First-principles data

r²SCAN on HSE06 geometries gives Hf on Al's site next to a vacancy of O in alpha-Al2O3 (R-3c) (charge -2, spin 1/2, about C1 symmetry, nucleus: Al with 5 O at 1.85 to 2.13 Å, 2.59 Å from the atom with the most spin) a ²⁷Al quadrupolar coupling constant of -16.4 MHz and a Voronoi atomic spin population ρ of 0.061 electrons.
r²SCAN on HSE06 geometries predicts that a Ta-on-Al substitution (Ta_{Al}) in wurtzite AlN (#186) (charge 0, spin 1, about C3v symmetry, nucleus: Al with 4 N at 1.89 to 1.97 Å, 4.62 Å from the atom with the most spin) has a ²⁷Al quadrupolar coupling constant of 5.60 MHz and a Voronoi atomic spin population ρ of 0.004 electrons.
PBEsol on HSE06 geometries predicts that an Al–Ti defect pair (Al_{Ga}–Ti_{Ga}) in beta-Ga2O3 (#12) (charge 0, spin 1/2, on the Ga site with 6 O at a mean 2.00 Å and the Ga site with 6 O at a mean 2.00 Å, about C1 symmetry, nucleus: Al with 6 O at 1.87 to 2.00 Å, part of the defect, 3.04 Å from the atom with the most spin) has a ²⁷Al quadrupolar coupling constant of -1.58 MHz and a Voronoi atomic spin population ρ of 0.006 electrons.
HSE06 predicts that an Al–vacancy defect pair (Al_{B}–Vac_{N}) in h-BN (at the measured lattice, charge 0, spin 1/2, about C2 symmetry, nucleus: Al with 2 N at 1.79 Å, part of the defect, 2.19 Å from the atom with the most spin) has a ²⁷Al quadrupolar coupling constant of 33.8 MHz, an EFG asymmetry parameter η of 0.17, a Voronoi atomic spin population ρ of 0.121 electrons, a PAW-sphere s spin population of the atom of -0.011 electrons, a PAW-sphere p spin population of the atom of 0.035 electrons and an atomic d spin population ρ_d (PAW sphere) of 0.031 electrons.